Simulation summary

According to r2SCAN meta-GGA, a Si vacancy near the interface of SiO2 on Si(001) under 1.5% biaxial tension (d = 2.1 Å into Si from interface 1, 4 bonded Si neighbours) (remark: one site in one model; the defect moves or rebonds away from this site; includes a wider rearrangement of the stack; its rebonding leaves an atom further out short of a bond; the same calculation in HSE06 missed its lab check) has a defect level (0/-1) above E<sub>V</sub> of silicon of 0.34 eV.

According to r2SCAN meta-GGA, a regular Si-Si bond with an added F atom near the Si<sub>4</sub>O<sub>5</sub>N<sub>2</sub>/Si(001) interface (d<sub>int</sub> = 0.1 Å (in a-Si<sub>4</sub>O<sub>5</sub>N<sub>2</sub>, from interface #2)) (remark: one site in one model; the defect moves or rebonds away from this site; includes a wider rearrangement of the stack; its depth differs with its charge; the same calculation in HSE06 missed its lab check) has a defect level (0/-1) above E<sub>V</sub> of silicon of 0.47 eV.

At the r2SCAN meta-GGA level, an O vacancy near the interface in HfO<sub>2</sub>/SiO<sub>2</sub>/Si(001) (in amorphous HfO<sub>2</sub>, 2.8 Å away from interface 3, which is the second interface between SiO<sub>2</sub> and HfO<sub>2</sub>, with 4 bonds to Hf) (remark: one site in one model; a metastable level in HSE06; a nearby site is lower; a lower state of another sort isn't counted; the same calculation in HSE06 missed its lab check) shows a defect level (+1/0) above E<sub>V</sub> of silicon of 0.13 eV.

At the HSE06 hybrid DFT level, a complex of one oxygen vacancy and 2 hydrogen atoms near the interface of HfO<sub>2</sub> on Si(001) (a-HfO<sub>2</sub>, 2.7 Å from interface 1 = upper Si(001) surface in contact with HfO<sub>2</sub>) (remark: one site in one model; the passivant doesn't stay bonded at the defect; this method missed its lab check) shows a defect level (+4/+2) above E<sub>V</sub> of silicon of 0.01 eV.

According to TASK, interstitial H near the Si<sub>3</sub>N<sub>4</sub>/Si(111) interface (within amorphous Si<sub>3</sub>N<sub>4</sub>, 0.6 Å off interface 1, attached to 1 N in charge state q = +1, to 1 Si in charge state q = -1) (remark: one site in one model; one charge is only metastable; its rebonding leaves an atom further out short of a bond; its depth differs with its charge; the same calculation in HSE06 missed its lab check) has a defect level (+1/0) above E<sub>V</sub> of silicon of 3.06 eV.